DFT results

crystal	space group	system	theory	remark	result
non-crystalline In–Ga–Zn oxide with [In]:[Ga]:[Zn] = 2:1:3	-	O atom (bonded to 4 In; 2.91 Å from the defect) at interstitial H (charge +1; as a hydroxyl; nearest metals Zn at 2.4 Å, Zn at 2.4 Å, In at 2.5 Å, In at 2.6 Å and In at 2.7 Å)	r2SCAN	not checked against measurements; a learned potential made the glass; without the cell's charged background, about 0.2 eV higher per unit of positive charge; with the core hole its sign may differ	initial-state O 1s binding energy relative to the average for oxygen in the defect-free film -0.31 eV; change in the atom's initial-state O 1s binding energy on introducing the defect 0.08 eV
wurtzite AlN	-	Li(Al)-V(N) complex, charge -2, spin 1/2, about Cs symmetry, nucleus: Al with 3 N at 1.92 to 1.96 Å, 2.99 Å from the atom with the most spin, mean of 2 alike	HSE06	the isotropic part lacks core polarization	smallest-magnitude principal component of A(²⁷Al) 69.5 MHz; intermediate-magnitude principal value of the ²⁷Al hyperfine tensor 73.6 MHz; largest-magnitude principal component of A(²⁷Al) 113 MHz
non-crystalline Al3O3N	-	reaction Al-O + NH3 → Al-NH2 + H-O of one molecule with one Al-O bond, average of 3 typical bonds	r2SCAN on r2SCAN+rVV10 geometries	the same calculation in r2SCAN+rVV10 missed its lab check on reaction energies; a learned potential made the glass; the search is unsure in glasses with a metal; at some sites the attacked bond doesn't fully break; at some sites it includes a lasting rearrangement of the glass	E(product) − E(empty glass) − E(free molecule) 2.62 eV
the reaction acac* + HI* → Hacac* + I* on Cu(111)	-	Hacac: acetylacetone (enol), acac: acetylacetonate	r2SCAN+rVV10//rev-vdW-DF2	the same calculation in rev-vdW-DF2 missed its lab check; no saddle, as the path falls straight to the products; the top lies below the separated reactants or products	energy of the highest point on the proposed path relative to the reactants adsorbed separately -0.20 eV
t-phase ZrO2 (space group P42/nmc) with 3.12 cation% Ge and 3.12 cation% Sn	-	fully relaxed Zr30GeSnO64 supercell, one special quasi-random structure	r2SCAN+rVV10	-	CN_eff(O) 3.1; mean bond length around O 2.125 Å
polar orthorhombic (Pca21) Hf0.5Zr0.5O2 with Ca on 3.12% of the cation sites and W on 3.12% of the cation sites	-	stress-free, one quasi-random Hf15Zr15CaWO64 cell	LDA	not checked against measurements	polycrystalline bulk modulus in the Hill approximation 221 GPa; Hill-averaged shear modulus 111 GPa
monoclinic YAl3N4	#8	Rh(Al) center, ordered alloy, Wyckoff position 2a, coordinated by 4 N at an average distance of 1.95 Å	HSE06	-	nearest-neighbour Rh–N distance, charge state -1 2.12 Å; Rh dopant offset from the lattice site at q = -1 0.10 Å; nearest-neighbour Rh–N distance, charge state -2 2.13 Å; Rh dopant offset from the lattice site at q = -2 0.09 Å
Aurivillius-phase SrBi2Ta2O9	#36	Er(Sr) center	DD-RSH-CAM	-	nearest-neighbour Er–O distance, charge state +1 2.36 Å; Er dopant offset from the lattice site at q = +1 0.20 Å